Computed values

With DFT (r2SCAN), we obtain for Ni2La3Ge4 [No. 12] a density of states at the Fermi level of 0.57 per eV per atom. Calculations on vanadium tetrafluoride [No. 58] with r²SCAN+U+rVV10 yield an electron effective mass along c of 3.1 m_e. Calculations on BaSrMgP2 [Cmc21] with r²SCAN+rVV10 yield an unsigned quadrupole coupling constant (QCC) of Sr of 49.4 MHz, a highest ν_NQR(Sr) of 8.14 MHz, a magnesium electric field gradient (V_zz) of -0.88 ×10²¹ V/m², a η_Q(Mg) of 0.69, an unsigned quadrupole coupling constant (QCC) of Mg of 4.26 MHz and a highest ν_NQR(Mg) of 1.18 MHz. Calculations on Al2ZrSc [No. 123] with DFT (r2SCAN) yield a scandium electric field gradient (V_zz) of -0.06 ×10²¹ V/m², a η_Q(Sc) of 0.00, an unsigned quadrupole coupling constant (QCC) of Sc of 0.307 MHz, a highest ν_NQR(Sc) of 0.066 MHz, a zirconium electric field gradient (V_zz) of 3.42 ×10²¹ V/m² and a η_Q(Zr) of 0.00. With DFT (r2SCAN), we obtain for AlAg2Ca2 [No. 71] a calcium electric field gradient (V_zz) of -0.89 ×10²¹ V/m², a η_Q(Ca) of 0.92, an unsigned quadrupole coupling constant (QCC) of Ca of 0.881 MHz, a highest ν_NQR(Ca) of 0.172 MHz, a silver electric field gradient (V_zz) of 12.7 ×10²¹ V/m² and a η_Q(Ag) of 0.23. With DFT (r2SCAN), we obtain for Ce2Pt4BeSi3 [P-4m2] a 5d-projected local density of states at the Fermi level per eV per cerium atom of 0.68, a 4f-projected local density of states at the Fermi level per eV per cerium atom of 1.15, a 5d-projected local density of states at the Fermi level per eV per platinum atom of 0.33 and a 3p-projected local density of states at the Fermi level per eV per silicon atom of 0.35. With r²SCAN+rVV10, we obtain for CeLa2Rb3Te6 [No. 12] an electron DOS mass m_de of 13 m_e, a N_c at 300 K of 1.2e+21 per cm³, a separation between the lowest conduction band and the next one of the same spin of 0.00 eV, an energy separation to the opposite-spin conduction band minimum of 0.13 eV, an effective hole mass for density of states calculations of 18 m_e and an effective density of states at the valence band edge at 300 K of 1.9e+21 per cm³. With DFT (r2SCAN), we obtain for Ir2Rh9Ni [No. 123] an average partial charge on nickel by Bader partitioning of 0.24 e, an average partial charge on rhodium by Bader partitioning of 0.01 e and an average partial charge on iridium by Bader partitioning of -0.15 e.